DFT results

L12-ordered Pt3Co, -3% biaxial strain in the (001) plane by r²SCAN+rVV10 → calculated band-gap energy 0.0 eV
ordered AlSb0.75As0.25 (R-3m) by r²SCAN+rVV10 → calculated band-gap energy 0.0 eV
PtTiS3Te (P3m1) by HISS → calculated band-gap energy 0.0 eV
intermetallic BaPtCu4 (P-6m2) by SCAN → calculated band-gap energy 0.0 eV
intermetallic PtSn2 (I4/mcm) by HSE06 → calculated band-gap energy 0.0 eV
antiperovskite Sc3InN (Pm-3m), -3.6% uniaxial strain along [110] by HISS → calculated band-gap energy 0.0 eV
AgPtCu4 (F-43m) by HSE06 → calculated band-gap energy 0.0 eV
ordered HgBr0.75Cl0.75I0.5 (Fmm2) by GW (G0W0 from r²SCAN) → calculated band-gap energy 2.5 eV